Within DFT-LDA, Rh5Sn [Cmmm] (remark: doubtful: it includes the strain energy of another functional's geometry) is found to have a formation enthalpy of -0.12 eV per atom.

IrAu2Zn6 [C2/m] was studied in r2SCAN meta-GGA, where its formation enthalpy equals -0.24 eV per atom.

An atomically thin sheet of InBi2Te4 [R-3m, rhombohedral] (thickness 1 layer) was studied in r²SCAN+D4, where its formation enthalpy equals -0.24 eV per atom.

IrCo2AgAl4 [R-3m, rhombohedral] was studied in r2SCAN meta-GGA, where its formation enthalpy equals -0.44 eV per atom.